- monoclinic PtCu2Al (P2/m): HSEsol calculated band gap 0.00 eV
- Sc3NiAl5 (P-62m): r2SCAN-L calculated band gap 0.00 eV
- tetragonal ZnTl2Se4 (I-42m): LC-ωPBE calculated band gap 4.87 eV
- trigonal Sr3Ti2ZrO9 (P-3m1): GW (G0W0 from HSE06) calculated band gap 4.23 eV
- cubic AlN (aluminium nitride) (Fm-3m): GW (G0W0 from LDA) calculated band gap 6.11 eV; vs experiment: AlN (wurtzite, P63mc): band gap = 6.0 eV (300 K)
- orthorhombic KS (dipotassium disulfide) (Immm): DFT-HSE06 calculated band gap 2.66 eV
- cubic PtPdNi4 (F-43m): r2SCAN+rVV10 calculated band gap 0.00 eV
- orthorhombic Ti2In (Cmcm), -2.25% biaxial strain parallel to (001): MS-PBEl calculated band gap 0.00 eV
- trigonal AlB5N6 (P3m1), 5 GPa: r2SCAN-L calculated band gap 3.68 eV
- orthorhombic TaMo5 (Cmmm), 10 GPa: DFT-HSE06 calculated band gap 0.00 eV
- tetragonal YLuPAsO8 (I-4m2), with the lattice vectors of YLuVAsO8: DFT-HSE06 calculated band gap 6.00 eV
- PdIn (Pm-3m), -1% biaxial strain in the (111) plane: DFT-HSE06 calculated band gap 0.00 eV; vs experiment: unstrained PdIn (B2, Pm-3m): band gap = 0 eV (a metal, no gap)